According to r2SCAN+SOC, conduction electrons in barium indium oxide (BaIn₂O₄) in #14 has a Seebeck coefficient α for a doping density of 1e+18/cm³ at room temperature of -334 μV K⁻¹, a Seebeck coefficient α for a doping density of 1e+19/cm³ at room temperature of -152 μV K⁻¹ and a Seebeck coefficient α for a doping density of 1e+20/cm³ at room temperature of -42 μV K⁻¹.
At the r²SCAN level, tetragonal BaWO₄ shows a slope of the VB edge energy vs. temperature at room temperature in a fixed cell of 0.76 meV/K, a shift of the valence band top due to zero-point vibrations in a fixed cell of 302 meV and a valence band edge shift at room temperature (fixed lattice) of 457 meV.
At the r²SCAN level, AgScZrS4 in Imma shows a √⟨u²⟩ per Cartesian component for Ag at 0 K of 0.047 Å, a √⟨u²⟩ per Cartesian component for Sc at 0 K of 0.049 Å, a √⟨u²⟩ per Cartesian component for Zr at 0 K of 0.042 Å and a √⟨u²⟩ per Cartesian component for S at 0 K of 0.051 Å.
According to HSE06+SOC, conduction electrons in mercury gallium selenide (HgGa₂Se₂) in #166 has a Seebeck coefficient α for a doping density of 1e+18/cm³ at room temperature of -442 μV K⁻¹, a Seebeck coefficient α for a doping density of 1e+19/cm³ at room temperature of -249 μV K⁻¹, a Seebeck coefficient α for a doping density of 1e+20/cm³ at room temperature of -96 μV K⁻¹ and a Seebeck coefficient α for a doping density of 1e+21/cm³ at room temperature of -34 μV K⁻¹.
According to r²SCAN, Ba(OCN)I in #62 has a highest lattice vibrational frequency of 2288 cm^-1, a highest long-wavelength LO phonon frequency ω_LO of 2288 cm^-1, an average phonon frequency ⟨ω⟩ of 404 cm^-1, a Debye temperature from the first moment of the phonon density of states of 775 K, a largest phonon band gap of 919 cm^-1 and a zero-point energy of 75.1 meV atom⁻¹.
At the HSE06+SOC level, electrons in BaLaAgS3 in Cmcm shows a maximum PF/τ at room temperature of 3.9 ×10¹⁰ W/(m K² s), a maximum PF/τ at 600 K of 11 ×10¹⁰ W/(m K² s) and a maximum PF/τ at 900 K of 20 ×10¹⁰ W/(m K² s).
According to HSE06+SOC, p-type conduction in barium indium aluminum fluoride (BaInAlF₆) in #156 has a Seebeck coefficient α for a doping density of 1e+18/cm³ at 600 K of 773 μV K⁻¹, a Seebeck coefficient α for a doping density of 1e+19/cm³ at 600 K of 575 μV K⁻¹, a Seebeck coefficient α for a doping density of 1e+20/cm³ at 600 K of 378 μV K⁻¹ and a Seebeck coefficient α for a doping density of 1e+21/cm³ at 600 K of 187 μV K⁻¹.
According to r²SCAN, titanite-type CaAlSiO₄F (calculated at 300 K) has a cubic force at classical thermal amplitudes (% of harmonic) of 13, a percentage contribution of four-phonon processes to the scattering of heat-carrying phonons of 8 and a coherences' conductivity κ_C as a percentage of total lattice thermal conductivity of 9.
At the r²SCAN level, SrZrGe₂O₇ in #5 (calculated at 300 K) shows a lattice contribution to the thermal conductivity along a within one grain of size 100 nm of 2.4 W m⁻¹ K⁻¹, a b-axis κ_ph within one 100 nm crystallite of 1.6 W m⁻¹ K⁻¹ and a lattice thermal conductivity along the c axis within a single 100 nm grain of 2.5 W m⁻¹ K⁻¹.
According to r2SCAN+rVV10, RbSb₂F₇ in #14 has a highest lattice vibrational frequency of 572 cm^-1, an average phonon frequency ⟨ω⟩ of 226 cm^-1, a Debye temperature from the first moment of the phonon density of states of 434 K, a largest phonon band gap of 16 cm^-1, a zero-point energy of 42.1 meV atom⁻¹ and a c_V(298 K) of 0.475 J/(g K).
At the r2SCAN+rVV10 and r2SCAN level, magnesium selenide (MgSe) in #160 shows a wavenumber ν̃ of the most intense IR line of 278 cm^-1, a band strength A of the most intense IR absorption of 332 km/mol, a combined IR intensity of all vibrational modes of 565 km/mol and a highest polar LO phonon frequency of 346 cm^-1.
At the r2SCAN+rVV10 level, silver phosphide (AgP₁₅) in #2 (calculated at 300 K) shows a wavenumber below which vibrational modes carry 50% of the heat current of 132 cm^-1 and a wavenumber below which vibrational modes carry 90% of the heat current of 227 cm^-1.
At the r²SCAN level, MgRh2SnO6 in R3 shows an electronic contribution to the dielectric constant of 7.75, an ε_ion of 4.01, an index of refraction of 2.78, a double refraction of 0.089, a reflectivity below the band gap of 0.222 and an electronic polarizability of 18.0 Å³ per formula unit.
At the r2SCAN+rVV10 level, Ba₃SeS₂ in #71 shows an average frequency weighted by the Ba partial VDOS of 88 cm^-1, an average frequency weighted by the Se partial VDOS of 115 cm^-1 and an average frequency weighted by the S partial VDOS of 172 cm^-1.
At the r²SCAN level, type-I clathrate Ba₄Au₃Si₂₀ shows a √⟨u²⟩ per Cartesian component for Ba at 0 K of 0.044 Å, a √⟨u²⟩ per Cartesian component for Au at 0 K of 0.033 Å and a √⟨u²⟩ per Cartesian component for Si at 0 K of 0.050 Å.
According to r²SCAN, tantalum iron silicide (Ta₄Fe₄Si₇) in #139 has an average frequency weighted by the Ta partial VDOS of 131 cm^-1, an average frequency weighted by the Fe partial VDOS of 263 cm^-1 and an average frequency weighted by the Si partial VDOS of 332 cm^-1.
At the r²SCAN level, Dion–Jacobson RbNdTa₂O₇ in #123 (remark: has imaginary modes) shows a lowest phonon frequency ω_min (imaginary shown as negative) of -156 cm^-1 and a highest lattice vibrational frequency of 943 cm^-1.
At the HSE level, FeV(P₂O₇)₂ in #1 shows an electronic contribution to the dielectric constant of 3.52, an index of refraction of 1.88, a double refraction of 0.172, a reflectivity below the band gap of 0.093 and an electronic polarizability of 27.9 Å³ per formula unit.
According to r2SCAN+rVV10, cesium magnesium chloride (Cs₃Mg₂Cl₇) in #139 has an E_hull of 5 meV atom⁻¹, a cohesive energy (E_coh) of 3.61 eV per atom and a calculated density of 3.37 g/cm3.
At the HSE06+SOC level, lanthanum silver zinc arsenide (LaAgZnAs₂) in #156 shows an undoped Seebeck coefficient at 600 K in the density-of-states scattering model of 515 μV K⁻¹ and an undoped Seebeck coefficient at 900 K in the density-of-states scattering model of 337 μV K⁻¹.
At the r2SCAN+rVV10 level, potassium palladium selenide (K₂PdSe₂) in #71 (calculated at 300 K) shows a median v_g of heat-carrying phonons along the direction of lowest κ of 1.5 km s⁻¹ and a median τ of heat-carrying phonons along the direction of lowest κ of 13 ps.
According to r²SCAN, barium titanium oxide (BaTi₂O₅) in #62 (calculated at 300 K) has a lattice contribution to the thermal conductivity along a within one grain of size 100 nm of 1.9 W m⁻¹ K⁻¹, a b-axis κ_ph within one 100 nm crystallite of 4.1 W m⁻¹ K⁻¹ and a lattice thermal conductivity along the c axis within a single 100 nm grain of 2.6 W m⁻¹ K⁻¹.
At the r²SCAN level, Pt₂SeS in #115 (calculated at 600 K) shows a lattice contribution to the thermal conductivity of 22 W m⁻¹ K⁻¹, a monoisotopic lattice thermal conductivity of 22 W m⁻¹ K⁻¹, a lattice thermal conductivity of a polycrystal with 100 nm grains of 11 W m⁻¹ K⁻¹, a lattice thermal diffusivity of 11 mm²/s, a volumetric heat capacity at constant volume of 2.01 MJ/(m³ K) and an anharmonic linewidth/frequency (heat-capacity-weighted, %) of 0.76.
According to r2SCAN+rVV10, Ba₃AlS₄Br in #62 (remark: without LO-TO splitting) has a top zone-centre optical mode of 499 cm^-1.